{"formula": "Au2InBi", "sg": "P4/mmm, No. 123", "xc": "HSE06", "elastic constant C11 [GPa]": 81.15, "elastic constant C12 [GPa]": 89.72, "elastic constant C13 [GPa]": 33.43, "elastic constant C33 [GPa]": 135.9, "elastic constant C44 [GPa]": -1.71}
{"formula": "NaZnPbSb", "sg": "F-43m", "xc": "MACE-MPA-0 (machine-learned potential)", "elastic constant C11 [GPa]": 31.34, "elastic constant C12 [GPa]": 31.92, "elastic constant C44 [GPa]": 5.71}
{"formula": "MgTi3Ir4", "sg": "R-3m, No. 166", "xc": "r2SCAN", "remark": "doubtful: the cell is unstable against strain in DFT", "elastic constant C11 [GPa]": 265.6, "elastic constant C12 [GPa]": 218.7, "elastic constant C13 [GPa]": 130.6, "elastic constant C33 [GPa]": 345.1, "elastic constant C44 [GPa]": -74.28}
{"formula": "MnPtCoGe", "sg": "F-43m", "xc": "PBEsol", "remark": "doubtful: the cell is unstable against strain in DFT", "elastic constant C11 [GPa]": 108.6, "elastic constant C12 [GPa]": 230.0, "elastic constant C44 [GPa]": 67.00}
{"formula": "Zr3Ir2Cu", "sg": "P4/mmm", "xc": "SevenNet-0 (machine-learned potential)", "elastic constant C11 [GPa]": 151.2, "elastic constant C12 [GPa]": 158.0, "elastic constant C13 [GPa]": 120.6, "elastic constant C33 [GPa]": 144.7, "elastic constant C44 [GPa]": 31.07}
{"formula": "NiGe", "sg": "Pm-3m, No. 221", "xc": "CHGNet 0.3.0 (machine-learned potential)", "remark": "doubtful: it relaxed to a cell whose proportions differ from the given one's by over 8%", "elastic constant C11 [GPa]": 154.8, "elastic constant C12 [GPa]": 160.0, "elastic constant C13 [GPa]": 143.9, "elastic constant C33 [GPa]": 212.3, "elastic constant C44 [GPa]": 11.30}
{"formula": "Ba2RhAu", "sg": "R3m, No. 160", "xc": "PET-OMat-S (machine-learned potential)", "elastic constant C11 [GPa]": 48.12, "elastic constant C12 [GPa]": 26.04, "elastic constant C13 [GPa]": 0.34, "elastic constant C33 [GPa]": -0.92, "elastic constant C44 [GPa]": -0.72}
{"formula": "Sc2Ru6B", "sg": "Fm-3m, No. 225", "xc": "PET-MAD-S 1.6 (machine-learned potential)", "elastic constant C11 [GPa]": 73.77, "elastic constant C12 [GPa]": 271.2, "elastic constant C44 [GPa]": 13.44}
{"formula": "SrZn5Bi4", "sg": "P-3m1, No. 164", "xc": "SevenNet-l3i5 (machine-learned potential)", "elastic constant C11 [GPa]": 32.40, "elastic constant C12 [GPa]": 34.74, "elastic constant C13 [GPa]": 34.58, "elastic constant C33 [GPa]": 57.04, "elastic constant C44 [GPa]": -20.29}
{"formula": "KAu3S2", "sg": "R-3m, No. 166", "xc": "vdW-DF-C09", "elastic constant C11 [GPa]": 59.74, "elastic constant C12 [GPa]": 63.06, "elastic constant C13 [GPa]": 57.16, "elastic constant C33 [GPa]": 97.89, "elastic constant C44 [GPa]": 26.08}
{"formula": "AgBiTe2", "sg": "I-42d", "xc": "PET-OMat-S (machine-learned potential)", "remark": "doubtful: the cell is unstable against strain in DFT", "elastic constant C11 [GPa]": 36.18, "elastic constant C12 [GPa]": 29.95, "elastic constant C13 [GPa]": 30.96, "elastic constant C33 [GPa]": 41.46, "elastic constant C44 [GPa]": -6.72}
{"formula": "RuNi3Rh3Al", "sg": "R3m, No. 160", "xc": "SevenNet-0 (machine-learned potential)", "elastic constant C11 [GPa]": 337.5, "elastic constant C12 [GPa]": 204.1, "elastic constant C13 [GPa]": 147.2, "elastic constant C33 [GPa]": 331.6, "elastic constant C44 [GPa]": 23.30}
{"formula": "In2Sb7", "sg": "P-31m, No. 162", "xc": "MACE-MPA-0 (machine-learned potential)", "elastic constant C11 [GPa]": 21.80, "elastic constant C12 [GPa]": 16.26, "elastic constant C13 [GPa]": 12.36, "elastic constant C33 [GPa]": 54.81, "elastic constant C44 [GPa]": 2.84}
{"formula": "AuScSe2", "sg": "P3m1", "xc": "PET-OMAD-S+D3(BJ) (machine-learned potential)", "remark": "doubtful: the cell is unstable against strain in DFT", "elastic constant C11 [GPa]": 69.15, "elastic constant C12 [GPa]": 98.65, "elastic constant C13 [GPa]": 77.12, "elastic constant C33 [GPa]": 105.6, "elastic constant C44 [GPa]": -21.21}
{"formula": "BaPdO3", "sg": "P6_3/mmc, No. 194", "xc": "vdW-DF3-opt2", "remark": "doubtful: the cell is unstable against strain in DFT", "elastic constant C11 [GPa]": 145.5, "elastic constant C12 [GPa]": 55.63, "elastic constant C13 [GPa]": 37.14, "elastic constant C33 [GPa]": 203.6, "elastic constant C44 [GPa]": -14.62}
{"formula": "Ir2TiGa", "sg": "Fm-3m, No. 225", "xc": "PET-MAD-S 1.6 (machine-learned potential)", "elastic constant C11 [GPa]": 117.8, "elastic constant C12 [GPa]": 262.1, "elastic constant C44 [GPa]": 103.4}
{"formula": "Ti", "sg": "Im-3m, No. 229", "xc": "vdW-DF2", "remark": "doubtful: the cell is unstable against strain in DFT", "elastic constant C11 [GPa]": 90.38, "elastic constant C12 [GPa]": 108.7, "elastic constant C44 [GPa]": 36.00}
{"formula": "Pt4AuNi5", "sg": "P4/mmm", "xc": "PBEsol", "elastic constant C11 [GPa]": 388.3, "elastic constant C12 [GPa]": 157.7, "elastic constant C13 [GPa]": 193.6, "elastic constant C33 [GPa]": 286.7, "elastic constant C44 [GPa]": 125.3, "Poisson's ratio (Hill average)": 0.323}
{"formula": "KMoBr6", "sg": "R-3m", "xc": "MACE-MPA-0 (machine-learned potential)", "remark": "doubtful: it relaxed to a cell whose proportions differ from the given one's by over 8%", "elastic constant C11 [GPa]": 4.77, "elastic constant C12 [GPa]": 7.12, "elastic constant C13 [GPa]": 8.34, "elastic constant C33 [GPa]": 22.10, "elastic constant C44 [GPa]": 3.83}
{"formula": "Sc3Ni2Cd", "sg": "P4/mmm, No. 123", "xc": "HSEsol", "remark": "doubtful", "elastic constant C11 [GPa]": 199.8, "elastic constant C12 [GPa]": 50.45}
{"formula": "CoCuIn", "sg": "I4mm, No. 107", "xc": "MACE-MPA-0 (machine-learned potential)", "elastic constant C11 [GPa]": 112.1, "elastic constant C12 [GPa]": 116.8, "elastic constant C13 [GPa]": 98.78, "elastic constant C33 [GPa]": 128.0, "elastic constant C44 [GPa]": 63.90}
{"formula": "B2 PtAl", "xc": "EAM (force field)", "elastic constant C11 [GPa]": 46.72, "elastic constant C12 [GPa]": 122.7, "elastic constant C44 [GPa]": 33.99}
{"formula": "Rb2BaPtO4", "sg": "I-4m2", "xc": "MACE-MPA-0 (machine-learned potential)", "elastic constant C11 [GPa]": 71.43, "elastic constant C12 [GPa]": 73.95, "elastic constant C13 [GPa]": 15.12, "elastic constant C33 [GPa]": 65.52, "elastic constant C44 [GPa]": 6.98}
{"formula": "Zr3Rh2Pt", "sg": "P4/mmm, No. 123", "xc": "PET-OMAD-S (machine-learned potential)", "elastic constant C11 [GPa]": 164.4, "elastic constant C12 [GPa]": 168.1, "elastic constant C13 [GPa]": 163.6, "elastic constant C33 [GPa]": 190.3, "elastic constant C44 [GPa]": 36.57}